Simulation summary

We ran PBEsol on HfZr3Ta2N6 (space group Cm, monoclinic) and found that its DOS within ~0.4 eV of EF is 0.336 states/eV per atom. We ran HSE06 on a neutral Sc-on-Cr antisite in ScWCr4 (space group F-43m) (24-atom cell) and found that its DOS within ~0.4 eV of EF is 0.373 states/eV per atom. When Ba2Pt2Ga3Sn (space group P1, triclinic) is calculated with r2SCAN, the DOS within ~0.4 eV of EF is 0.477 states/eV per atom. When Mg-site Mn in MgY4AuZn2 (space group R-3m, rhombohedral) (1 out of 4) is calculated with HSEsol, the DOS within ~0.4 eV of EF is 0.557 states/eV per atom, the spin polarization around the Fermi energy is -0.11 %, the total spin moment per cell is 4.321 μ_B and the largest atomic spin magnetic moment is 4.672 μ_B. When Zr-site Hf (site 1 of 3) in Zr5TiN6 (space group C2/m, monoclinic) (1 out of 15) is calculated with mBEEF, the DOS within ~0.4 eV of EF is 0.375 states/eV per atom. We ran r2SCAN on a neutral Ag monovacancy in Ca2AgIn8 (space group P4/mmm, tetragonal) (periodic cell with 44 atoms) and found that its DOS within ~0.4 eV of EF is 0.422 states/eV per atom. We ran r2SCAN on CeCr4Mn3O12 (space group Im-3, cubic) (remark: not the ground state) and found that its DOS within ~0.4 eV of EF is 0.255 states/eV per atom, its spin polarization around the Fermi energy is 76.57 % and its largest atomic spin magnetic moment is 3.863 μ_B. We ran PBEsol on a neutral Ge antisite on the Zn site (8-fold site) in Ru4Zn2SnGe (space group P4/mmm, tetragonal) (periodic cell with 32 atoms) and found that its DOS within ~0.4 eV of EF is 0.829 states/eV per atom. We ran r2SCAN on a neutral Si antisite on the Mo site (6-fold site) in Mo10Si5P (space group C2, monoclinic) (periodic cell with 32 atoms) and found that its DOS within ~0.4 eV of EF is 0.667 states/eV per atom. We ran optPBE-vdW on NbPtCu (space group P-6m2) and found that its DOS within ~0.4 eV of EF is 0.629 states/eV per atom. We ran optB88-vdW on Hf2Pd2Te7Cl (space group C2/m, monoclinic) (short dopant–dopant distance) and found that its DOS within ~0.4 eV of EF is 0.427 states/eV per atom. When MgLa2Zn3Al4 (space group C222, orthorhombic) is calculated with r2SCAN, the DOS within ~0.4 eV of EF is 0.313 states/eV per atom. We ran SOGGA on Nb-site Mn (12-fold site) in Nb3B2 (space group P4/mbm, tetragonal) (Mn doping level: 8.33%) and found that its DOS within ~0.4 eV of EF is 0.355 states/eV per atom. We ran r2SCAN on Nb-site Au in Nb3Te4 (space group P63/m, hexagonal) (Au doping level: 16.7%) and found that its DOS within ~0.4 eV of EF is 0.443 states/eV per atom. When LaRh4Sn6 (space group I-42m, tetragonal) is calculated with PBEsol, the DOS within ~0.4 eV of EF is 0.460 states/eV per atom, the modulus of rigidity (Hill average) is 54.71 GPa, the E_Hill is 142.5 GPa, the elastic tensor component C11 is 208.8 GPa, the elastic tensor component C12 is 66.00 GPa and the elastic tensor component C13 is 76.73 GPa. When a neutral Cu vacancy in Mg4Rh2AuCu (space group R-3m) (32-atom cell) is calculated with HSE06, the DOS within ~0.4 eV of EF is 0.307 states/eV per atom. When Re8CrFeSi6 (space group I-42m, tetragonal) is calculated with PBEsol, the DOS within ~0.4 eV of EF is 0.723 states/eV per atom, the spin polarization around the Fermi energy is 2.18 %, the largest atomic spin magnetic moment is 1.522 μ_B and the mixing enthalpy with respect to I4/mcm Re4CrSi3 and I4/mcm Re4FeSi3 is 6.151 meV/atom. When Ru5AuGa6 (space group Immm) is calculated with optB86b-vdW, the DOS within ~0.4 eV of EF is 0.497 states/eV per atom. We ran LDA on ordered MoSi0.5Ge1.5 (space group Cm, monoclinic) and found that its DOS within ~0.4 eV of EF is 0.218 states/eV per atom. When Zn-site Ga (site 2 of 4) in Hf3VZn8 (space group Cm, monoclinic) (1 out of 24) is calculated with PBEsol, the DOS within ~0.4 eV of EF is 0.693 states/eV per atom, the spin polarization around the Fermi energy is -19.09 %, the total spin moment per cell is 4.947 μ_B and the largest atomic spin magnetic moment is 1.996 μ_B. When a neutral Sn antisite on the Si site (site 2 of 4) in ordered Si0.5Ge0.25Sn0.25 (space group Pmm2, orthorhombic) (periodic cell with 32 atoms) is calculated with vdW-DF3-opt2, the DOS within ~0.4 eV of EF is 0.125 states/eV per atom. We ran PBEsol on neutral Cu at an interstitial site in InGa5N5As (space group Cm, monoclinic) (periodic cell with 36 atoms) and found that its DOS within ~0.4 eV of EF is 0.106 states/eV per atom. When Ge-site Ga (next to 2 Ge, 4 Hf and 3 Zr) in ordered Hf0.5Zr0.5Ge (space group Pmc21, orthorhombic) (1 out of 16) is calculated with HSE12s, the DOS within ~0.4 eV of EF is 0.263 states/eV per atom. We ran PBEsol on a neutral Sn antisite on the Sb site in Cu4SnSb (space group F-43m, cubic) (periodic cell with 24 atoms) and found that its DOS within ~0.4 eV of EF is 0.317 states/eV per atom.